Computed values

formula	symmetry	case	theory	remark	result
Al3GaP4	P-43m, #215	interstitial Ru atom, ordered alloy	DFT-HSE06	a lower state may be missing; a further charge may be stable; this method missed its lab check	highest stable charge state 2 e
Ga2O3 in the amorphous state	-	Ga atom (bonded to 5 O; 2.71 Å from the defect) at interstitial H (charge -1; as H on metal; nearest metals Ga at 1.5 Å, Ga at 2.6 Å, Ga at 2.6 Å, Ga at 2.7 Å and Ga at 3.4 Å)	HSE06 on r2SCAN geometries	such values missed their lab check; a learned potential made the glass; usually not the lowest form at this charge	⁷¹Ga NMR quadrupolar coupling parameter C_Q 15.6 MHz
HfZrO4	Pc	Sr on Hf's site next to Ta on Hf's site, polar orthorhombic phase, Hf and Zr in alternate (001) planes, charge 0, spin 1/2, about C1 symmetry, nucleus: Sr with 8 O at 2.32 to 3.05 Å, part of the defect, 2.33 Å from the atom with the most spin	DD-PBE0 on HSE06 geometries	this charge is never the stable one; the isotropic part lacks core polarization	isotropic HFC of ⁸⁷Sr -18.7 MHz; ⁸⁷Sr anisotropic hyperfine coupling b (A∥ = a + 2b) -6.84 MHz
t-ZrO2 (101) slab in vacuum (P42/nmc, 6 cation layers)	-	indexed on a 3.6 × 3.6 × 5.2 Å cell, bare, doped with 1 N for O and 1 F for O per 45 Å² cell, dopants in the outermost cation layer	r2SCAN+rVV10	this method missed its lab check	segregation energy relative to the middle of the film (negative if favorable) -0.891 eV per N
ZnO	-	Zn vacancy adjacent to O-site N, spin magnetic moments of 2 and 1 μB in charge states +1 and 0, respectively, metastable in charge state +1	DFT-r2SCAN	one charge is never the lowest (negative U)	generalised configuration coordinate offset ΔQ between the +1 and 0 charge states 3.36 amu^½ Å; maximum displacement of any atom between the q = +1 and q = 0 geometries 0.20 Å
Al(CH3)ClF* → AlClF* + CH3* on Al/Ru-terminated RuAl(110)	-	-	rev-vdW-DF2	this method missed its lab check	ETS − EIS, with the adsorbed reactant as initial state 0.19 eV; saddle-point energy with respect to the gaseous reactant -1.76 eV
amorphous InGaZnO_x (In/Ga/Zn molar ratio 1/1/4)	-	Zn atom (bonded to 4 O; to 5 O without the defect; 2.64 Å from the defect) at an O vacancy holding one H (charge +1; as H on metal; the missing O was bonded to 1 In, 1 Ga and 2 Zn; nearest metals Ga at 1.8 Å, Zn at 2.0 Å, In at 2.5 Å, Zn at 2.6 Å and Ga at 3.2 Å)	DFT-r2SCAN	such values missed their lab check; a learned potential made the glass	⁶⁷Zn NMR quadrupolar coupling parameter C_Q 35.9 MHz; asymmetry parameter of the nuclear quadrupole interaction 0.28
α-phase Ga2O3 (R-3c) where Sn occupies 1.56% of the Ga sites, dopant density 6.5 × 10²⁰ cm⁻³	-	periodic charge-neutral doping, pristine r2SCAN lattice constants	DFT-r2SCAN	the same calculation in HSE06 missed its lab check	[m_opt(SOC) − m_opt(no SOC)]/m_opt(no SOC) for the rigid-band pristine host with the same number of electrons 0.0 %
reaction Ir(EtCp)(cod)* → Ir(cyclo[C(CHCH3)CHCHCHCH])(cod)* + H* on Ir(211) precovered with 7.7 CO per nm²	-	1.82 nm² cell, cod: 1,5-cyclooctadiene	RPBE//rev-vdW-DF2	the reactant is unbound in this method, so this means little	ETS − EIS, with the adsorbed reactant as initial state 1.16 eV
(100)-oriented orthorhombic Hf0.5Zr0.5O2 on amorphous SiO2	-	O atom (bonded to 2 Hf at 2.08 to 2.17 Å and 1 Zr at 2.12 Å; 2.7 Å from the defect's centre; 1.9 Å into the orthorhombic Hf0.5Zr0.5O2 from the interface) at an O vacancy with added 2 F (charge 0; at the interface) in a stack	PBEsol ΔSCF on HSE06 geometries	atoms' shifts narrowly missed their lab check; one small model of the interface; the alloy is an ordered stand-in	O 1s core-level shift relative to the same atom in the defect-free structure 0.01 eV; contribution of initial-state effects to the oxygen 1s XPS shift compared with the same atom without the defect 0.04 eV; final-state contribution to the O 1s core-level shift relative to the same atom without the defect -0.03 eV
decomposition of adsorbed SiBr2Cl2 to adsorbed SiBr2Cl and adsorbed Cl on silicon-terminated HfSi(210) (indexed with b < c < a)	-	-	RPBE//rev-vdW-DF2	not checked against measurements	ΔrE for separately adsorbed species -2.03 eV
amorphous SiO2 with 4.1 OH per nm²	-	band of the twist of CH2 bonded to C and N (mixed with the wag of CH2 bonded to C and N; one mode per cell) at the reacting site after the step O-H* + (O)2Hf(NEtMe)2* → (O)3Hf(NEtMe)* + HNEtMe (earlier: Hf(NEtMe)4 binds at O-H and loses NEtMe as HNEtMe, then the grafted group loses NEtMe as HNEtMe to another O-H), 1.5 nm² cell	r2SCAN+rVV10	not checked against measurements; one small patch, and a learned potential made the glass; the product may have lower forms	infrared band strength per cell for out-of-plane polarisation 0.7 km/mol
amorphous In-Zn oxide (In:Zn = 1:2)	-	In atom (bonded to 4 O; to 5 O without the defect; 2.70 Å from the defect) at an O vacancy (charge 0; the missing O was bonded to 2 In and 2 Zn; nearest metals In at 1.8 Å, Zn at 1.8 Å, Zn at 2.5 Å, In at 2.7 Å and Zn at 3.1 Å)	DFT-r2SCAN	not checked against measurements; a learned potential made the glass; with the core hole its sign may differ	initial-state In 1s core-level binding energy shift relative to the In average in the defect-free film 0.33 eV; initial-state In 1s core-level shift (CLS) from the same atom's binding energy in the pristine structure 0.19 eV
3C-SiC	F-43m	vacancy of C, net spin 1 μB at charge +1 and 0 μB at charge 0	DFT-HSE06	-	transition level ε(0/+) measured from the VBM 1.82 eV; transition level ε(0/+) measured down from the CBM 0.41 eV
hexagonal La2O3	P-3m1, #164	La-site Fe, charge +3, spin 2, about C1 symmetry, nucleus: O with 1 Fe at 1.71 Å and 3 La at 2.63 to 2.87 Å, 1.71 Å from the atom with the most spin	r2SCAN on HSE06 geometries	this charge is never the stable one; a lower, rearranged state exists; in a test radical the isotropic part was over 25% off the all-electron value	¹⁷O isotropic hyperfine coupling constant -11.4 MHz; anisotropic ¹⁷O hyperfine coupling constant b (A∥ = a + 2b) 7.29 MHz
Ge(100)-2×1 with both atoms of every dimer capped by a single H	-	reaction Ge-H* + Zr(NMe2)4 → Ge-NMe2* + ZrH(NMe2)3 (ligand's swap with surface hydrogen), 1.28 nm² surface cell	r2SCAN+rVV10	-	Ge-N internuclear distance across the new bond in the optimized product structure 1.86 Å
gas-phase dissociative ionization e⁻ + Ti(NMe2)(OH)3 → Ti(OH)3⁺ + NMe2 + 2 e⁻	-	-	CCSD(T)//ωB97X-D3(BJ)	not checked against measurements	thermochemical threshold at 0 K 10.59 eV
gas-phase dissociative ionization e⁻ + BMe2(NiPr2) → BMe2 + NiPr2⁺ (rearranged) + 2 e⁻	-	-	PBE0-D3(BJ)//ωB97X-D3(BJ)	not checked against measurements	thermochemical threshold at 0 K 9.55 eV
zinc-blende GaAs	F-43m	C on As's site next to a vacancy of As, net spin 0 μB at charge 0 and 1 μB at charge -1, in a metastable form at charge 0	HISS	one charge is never the lowest (negative U); from an extrapolated curve; such barriers missed their lab check, and real ones can be far lower	height of the crossing point above the initial-state minimum in the configuration coordinate diagram, hole capture at q = -1 1.82 eV
rutile GeO2	P42/mnm	N on O's site next to interstitial H, charge +1, Cs symmetry, local vibrational mode: the highest of 3, mainly a stretch of O-H	HSE06 at r2SCAN's lattice	rough, as the stretch pulls hard on its neighbours	harmonic vibrational wavenumber 3395 1/cm
bare Ru(0001) surface	-	surface Ru atom (bonded to 9 Ru, and to O of the adsorbate; 0.1 Å above the adsorbate-free surface's top heavy atom; one of 3 alike) beside intact adsorbed Hf(OtBu)4, surface coverage 0.63 nm⁻²	PBEsol ΔSCF on r2SCAN+rVV10 geometries	its lab check passed, but had no case like this	EB(Ru 3d5/2) (EF = 0, calibrated to one experimental line) 279.86 eV; Ru 3d5/2 binding energy shift relative to the substrate peak -0.13 eV
amorphous In-Zn oxide (In:Zn = 1:3)	-	Zn atom (bonded to 3 O and 1 H; to 4 O without the defect; 1.75 Å from the defect) at an O vacancy with one H 3.2 Å away (charge -1; as H on metal; the missing O was bonded to 4 Zn; the metals nearest to the vacant site are Zn at 1.5 Å, Zn at 1.6 Å, Zn at 2.0 Å, Zn at 2.7 Å and Zn at 3.2 Å)	LAK on r2SCAN geometries	such values missed their lab check; a learned potential made the glass; it may ionize in a larger cell; metals trap two of the electrons, and in HSE06 such forms are almost never as stable as charge +1	⁶⁷Zn NMR quadrupolar coupling parameter C_Q 22.7 MHz
Br at the Cu/TiN coincidence phase boundary with (111) planes facing each other and N-terminated TiN	-	1 solute per 0.66 nm², 4:3 surface unit cell match, twist angle 30°, TiN strain -2.4% and -2.4%	DFT-r2SCAN	this method missed its lab check; an idealized interface, with no sites tried inside the TiN	ΔW_sep per solute atom (Rice-Wang), solute on the Cu fracture surface, negative for embrittlement -4.12 eV; areal change in interface separation energy caused by the solute, solute left on the Cu surface -0.99 J m-2
V_Al near the interfaces of SiO2 on polar-terminated Al0.25Ga0.75N	-	3.1 Å into the Al0.25Ga0.75N from interface 1, the metal face, (0001), of Al0.25Ga0.75N against SiO2, at a site bonded to 4 N, Fermi level at the VBM of Al0.25Ga0.75N, against fcc Al	DFT-r2SCAN	one site in one model; the defect moves or rebonds away from this site; not converged with the cell's size; not checked against measurements	E_f (q = +3) 8.09 eV